## Ni2Si in Pnma, O bound to the Ni vacancy, lowest-energy V_Ni site, O coordination: 2 Si + 2 Ni, incl. E_f(V_Ni), μ_O from H2O with H2 released, μ_Ni from pure Ni
r2SCAN+rVV10 on rescaled r2SCAN geometries results
remark: not checked against measurements
heat of solution without zero-point correction: 2.60 eV
solution energy with zero-point vibrational energy (ZPVE) evaluated at the r2SCAN level: 2.37 eV

## shorted BaTiO3-based FeCAP (P4mm phase, (001) orientation) with V(001) electrodes, 16 cation planes thick, ending in TiO2 below and BaO above, bcc V strained to fit the film, abrupt single-domain model, polarized away from the top interface, at the interface that the polarization points away from
r2SCAN+rVV10 results
remark: not checked against measurements; the electrode is strained by up to 5.9%
areal density of contacts between oxygen in the film and vanadium in the electrode: 6.4 per nm²
length of the shortest contact between oxygen in the film and vanadium in the electrode: 1.80 Å
mean interfacial bond length between film O and electrode V: 1.80 Å
areal density of contacts between barium in the film and vanadium in the electrode: 31.8 per nm²
length of the shortest contact between barium in the film and vanadium in the electrode: 2.90 Å
mean interfacial bond length between film Ba and electrode V: 3.50 Å

## polar orthorhombic (Pca21) Hf0.5Zr0.5O2 with Ti on 6.25% of the cation sites, (111) film, +1% epitaxial strain, one Hf15Zr15Ti2O64 SQS supercell
DFT-LDA results
remark: not checked against measurements
unit-cell dimension a: 5.212 Å
lattice parameter b: 4.994 Å
lattice parameter c: 5.012 Å

## amorphous InGaZnO4 of low density (5.24 g/cm³), H atom (neighbours In at 1.75 Å (which has 3 O); nearest O at 2.97 and 2.97 Å) at an O vacancy holding one H (charge 0; as H on metal; the missing O was bonded to 2 In and 2 Zn; nearest metals In at 2.1 Å, Zn at 2.4 Å, In at 2.4 Å, Zn at 2.6 Å and Ga at 4.1 Å)
r2SCAN meta-GGA results
remark: a learned potential made the glass; this form is never the stable one in HSE06
l = 0 component of the spin population in the atom's PAW augmentation sphere: 0.005 electrons

## dissociation of adsorbed SiF4 into adsorbed SiF3 and F on Si-precovered Mo(110) (14.3 Si atoms per nm²), slab cell with a surface area of 1.12 nm²
rev-vdW-DF2 results
remark: this method missed its lab check on clean surfaces' barriers; the clean surface's value is doubtful; it binds differently on the clean surface
ETS(covered) − ETS(clean), both relative to the gas phase: 0.73 eV

## gaseous SnH2(NMe3), name: dihydrido(trimethylamine)tin
binary-encounter-Bethe (BEB) theory on Hartree-Fock orbitals with an ωB97M-V threshold results
remark: not checked against measurements
peak value of the total electron ionisation cross-section Q_ion: 15.7 Å²
incident electron energy at maximum ionization cross section: 65 eV

## 3C-SiC in F-43m, Cu on C's site
HSE06 hybrid DFT results
dNN(Cu–C) at q = +3: 2.12 Å
off-centre displacement of the Cu atom at charge +3: 1.36 Å
dNN(Cu–Si) at q = +2: 2.17 Å
off-centre displacement of the Cu atom at charge +2: 0.21 Å
dNN(Cu–Si) at q = +1: 2.12 Å
off-centre displacement of the Cu atom at charge +1: 0.26 Å

## bare α-quartz SiO2(0001), closed by siloxane bridges, band of the antisymmetric C-H stretch of CH3 bonded to C (the higher in wavenumber of 2 such; one mode per cell) at the reacting site after the step Hf(NEtMe)4 → Hf(NEtMe)3* + NEtMe*, 1.4 nm² per periodic cell
r2SCAN+rVV10 results
remark: the product may have lower forms
bond length averaged over the stretching bonds: 1.090 Å
longitudinal Cartesian force constant between the bonded atoms: 30.6 eV/Å²

## gas-phase reaction SnF → Sn + F
a collision-limit estimate on ωB97M-V//PBE0-D3(BJ) results
remark: not checked against measurements; spin-orbit coupling is treated only roughly
upper bound on log10(k∞/s⁻¹) at 200 °C: -36.9
upper bound on log10(k∞/s⁻¹) at 300 °C: -28.0
upper bound on log10(k∞/s⁻¹) at 400 °C: -21.6

## 4-layer MoS2 slab with stacking order AbA BcB CaC AbA, stacking sequence read from the bottom up, capital letters denote anions
rev-vdW-DF2 with spin-orbit coupling results
remark: not checked against measurements
difference in mean electrostatic potential at the atomic sites (layer 2 minus layer 1, counted from the bottom): -52.8 mV
difference in mean electrostatic potential at the atomic sites (layer 3 minus layer 2, counted from the bottom): -63.1 mV
difference in mean electrostatic potential at the atomic sites (layer 4 minus layer 3, counted from the bottom): -71.2 mV

## amorphous In-Ga-Zn-O (In:Ga:Zn = 1:3:6), O atom (bonded to 1 In, 1 Ga and 1 Zn; 3.80 Å from the defect) at an O vacancy (charge 0; the missing O was bonded to 2 In, 1 Ga and 1 Zn; nearest metals Zn at 1.8 Å, In at 1.8 Å, Ga at 2.3 Å, In at 2.6 Å and Zn at 3.3 Å)
LAK on r2SCAN geometries results
remark: such values missed their lab check; a learned potential made the glass; it may ionize in a larger cell
C_Q(¹⁷O): 5.67 MHz

## perovskite cell of 4 SrTiO3 units with co-substitution of 1 Sr by La and 1 Ti by Al, epitaxial (110) film at a biaxial strain of +2%, most stable of the arrangements tested, P1 structure
DFT-LDA results
remark: not checked against measurements; for one orientation of the dopants
strain energy referenced to the fully relaxed, stress-free cell: 46.2 meV per formula unit
mean in-plane stress σ∥ (tension positive): 6.8 GPa

## beta-Si3N4 in P63/m, vacancy of N next to interstitial H, charge -3, spin 1/2, on the N site with 3 Si at a mean 1.74 Å, about Cs symmetry, nucleus: Si with 4 N at 1.71 to 1.75 Å, 5.01 Å from the atom with the most spin, mean of 2 alike
HSE06 hybrid DFT results
remark: the isotropic part lacks core polarization
²⁹Si principal hyperfine coupling constant (smallest in magnitude): -58.3 MHz
median-magnitude eigenvalue of A(²⁹Si): -58.5 MHz
largest-magnitude principal value of the ²⁹Si hyperfine tensor: -66.1 MHz

## SOCl2 on an otherwise clean Co(0001) surface, coverage 1.19 per nm², reacted: split into S (on Co), O (on Co) and 2 × Cl (on Co), 1 S-O and 2 S-Cl bonds opened
r2SCAN+rVV10 results
remark: this method missed its lab check
reactive adsorption energy relative to the gas-phase molecule (negative = exothermic): -7.91 eV

## Ga2O3 (amorphous), one H2O molecule, lowest-energy interstitial site of one cell, centre 2.24 Å from the nearest pristine host atom, shortest contact with the host H···O 1.68 Å, static configuration
r2SCAN+rVV10 results
remark: a learned potential made the glass; for the intact gas, which may also react with the glass
7th highest harmonic vibrational wavenumber of the guest in the rigid glass: 290 1/cm
8th highest harmonic vibrational wavenumber of the guest in the rigid glass: 280 1/cm
9th highest harmonic vibrational wavenumber of the guest in the rigid glass: 220 1/cm

## bare C54-TiSi2(001), C atom (in C4F3; bonded to F and C, and to Si of the surface) of reacted hexafluorobutadiene (split into C4F3 (on Si and Ti) and 3 × F (on Ti)), coverage 0.64 per nm²
RPBE ΔSCF on r2SCAN+rVV10 geometries results
remark: not checked against measurements; the thin slab distorts; the surface is metastable, as it has a lower form; other products may be lower
C 1s XPS chemical shift vs. C bonded to 2 F and C in C4F6 vapor with the adsorbate-free substrate's work function added: -6.99 eV

## neutral Br atom interacting with a neutral Cd atom in vacuum, best candidate found for the electronic ground state
scalar-relativistic r2SCAN results
HOMO energy at 0.7 Å: -2.31 eV
HOMO energy at 0.8 Å: -2.24 eV
HOMO energy at 0.9 Å: -2.49 eV
HOMO energy at 1 Å: -2.85 eV
HOMO energy at 1.1 Å: -3.20 eV
HOMO energy at 1.2 Å: -3.52 eV

## bare Cu(100), ordered monolayer of the carboxylic acid C7H6O2 (R-COOH → RCOO* + ½ H2, R = phenyl), 3.94 molecules per nm², 2 per cell
rev-vdW-DF2 results
remark: this kind of calculation missed its lab check
SAM thickness (uncoated surface's top atom to molecules' top atom, H atoms excluded): 5.9 Å

## gas-phase reaction Ru(C2H5)Cp(CO) + Si(NH2)4 → RuH(NHSi(NH2)3)(C2H5)Cp(CO), second reactant: a molecular model of an amino group; surface modeled: silicon nitride
ωB97X-D3(BJ) results
remark: a species has a lower, rearranged form
H–N distance in the product (broken bond): 3.30 Å
residual H···N Mayer bond order in the product after cleavage of that bond: 0.00
new Ru–H bond length in the product: 1.56 Å
Ru-H Mayer BO (bond formed, product): 0.75
new Ru–N bond length in the product: 2.07 Å
Ru-N Mayer BO (bond formed, product): 0.71

## amorphous gallium-zinc oxide (1:1 Ga:Zn), O atom (bonded to 3 Ga and 1 Zn at 1.96 to 2.09 Å), pristine, quenched model 2
HSE06 on r2SCAN geometries results
remark: such values missed their lab check; a learned potential made the glass
C_Q(¹⁷O): 2.22 MHz

## OH⁻ loss from RuO2(OH)2⁻ to form RuO2(OH) in the gas phase
ωB97M-V//ωB97X-D3(BJ) results
remark: not checked against measurements
0 K dissociation energy: 3.71 eV

## MgO, substitutional Li on the Mg site (Li_Mg), ground-state structure at each charge state q
HSE06 hybrid DFT results
remark: not checked against measurements
relaxation volume of the defect with charge 0: 0.4 Å³

## a free-standing (011) film of 8 cation layers cut from monoclinic (P21/c) HfO2, 2×1 cell, bare
one-shot HSE06 on r2SCAN+rVV10 orbitals and geometries results
remark: not checked against measurements; the k-mesh can miss a band edge
ionization energy averaged over both surfaces: 7.10 eV
mean electron affinity of the two faces: 1.60 eV
computed band-gap energy (counting any surface states): 5.50 eV

## gaseous W(iPr)F5, name: pentafluoro(isopropyl)tungsten
ωB97X-D3(BJ) results
distance from central W to ligand C: 2.118 Å
length of the shortest bond between central W and ligand F: 1.850 Å
center-to-ligand d_max(W–F): 1.863 Å
C-W-F bond angle (min.): 79 °
widest angle at tungsten between W–C and W–F bonds: 146 °
smallest fluorine–tungsten–fluorine angle: 80 °

## nitrogen-on-oxygen substitutional defect in amorphous indium-gallium-zinc oxide (In:Ga:Zn molar ratio of 1:4:1), on a threefold-coordinated O site with Ga neighbors at 1.80, 1.81 and 2.03 Å in the pristine host
r2SCAN meta-GGA results
remark: a learned potential made the glass; not checked against measurements, and a related check on crystals missed; a single hole may be bound too weakly; one site in one model; includes a lasting rearrangement of the glass
U_eff: 0.37 eV

## gaseous 4-FC6H4NH2, name: 4-fluoroaniline
r2SCAN-D4//ωB97X-D3(BJ) results
remark: this method's mean absolute error is over its lab check's limit
vertical ionization potential: 7.79 eV

## zeta′-Au5Sn, crystal structure from r2SCAN
LAK results
ballistic conductance per unit area across the (0001) plane: 0.496 ×10¹⁵ S/m²
ballistic conductance per unit area across the (10-10) plane: 0.662 ×10¹⁵ S/m²
ballistic conductance per unit area across the (11-20) plane: 0.656 ×10¹⁵ S/m²
ballistic conductance per unit area across the (10-11) plane: 0.640 ×10¹⁵ S/m²

## ZnTe, substitutional Ti on the Zn site (Ti_Zn)
DD-RSH-CAM results
remark: spin-orbit coupling matters here, and is left out; less sure for a partly filled d or f shell; this method missed its lab check
transition level ε(+/0) measured from the VBM: 0.69 eV
transition level ε(+/0) measured down from the CBM: 2.12 eV

## reaction HMe-amd* → Me-amd* + H* on Al-terminated θ-CuAl2(001), HMe-amd: N,N'-dimethylacetamidine, Me-amd: N,N'-dimethylacetamidinate
harmonic transition-state theory on RPBE//rev-vdW-DF2 results
log10 k_fwd (s⁻¹) at 200 °C: 7.4
log10 k_fwd (s⁻¹) at 300 °C: 8.6
log10 k_fwd (s⁻¹) at 400 °C: 9.4
base-10 logarithm of the per-site reverse rate constant in s⁻¹ at 300 °C and unit coverages: 1.6
log10 γ at 300 °C, γ = reaction probability per gas-surface collision: -5.1

## neutral Li atom interacting with a neutral B atom in vacuum, unrestricted formalism, lowest electronic state obtained
scalar-relativistic r2SCAN results
net unpaired electron count at an internuclear distance of 0.05 Å: 2
net unpaired electron count at an internuclear distance of 0.07 Å: 2
net unpaired electron count at an internuclear distance of 0.1 Å: 2
net unpaired electron count at an internuclear distance of 0.125 Å: 2
net unpaired electron count at an internuclear distance of 0.15 Å: 2
net unpaired electron count at an internuclear distance of 0.2 Å: 2

## clean (100) surface of silicon with p(2×2) ordering of buckled dimers, C atom (bonded to 3 H and C; one of 3 alike) of intact adsorbed tBuNH2, adsorbed at an areal density of 0.85/nm²
HSE06 ΔSCF on r2SCAN+rVV10 geometries results
remark: not checked against measurements
core-level C 1s binding-energy shift (relative to C bonded to 3 H and C in gaseous tBuNH2): -0.11 eV

## Si2N2O (amorphous), one H2O molecule, at one cell's limiting aperture, a ring window of 6 Si, 3 N and 3 O atoms, centered 1.4 Å from the closest atom of the undeformed glass, nearest contact H–O 1.47 Å
PBE0-D3(BJ) on r2SCAN+rVV10 geometries results
remark: not checked against measurements; a learned potential made the glass; for the intact gas, which may also react with the glass
gas permeation barrier, taken as the maximum insertion energy along the easiest path through the glass with respect to the free gas: 4.28 eV
Ea for diffusion (highest transition state on the easiest route through the glass vs. the most stable site): 4.83 eV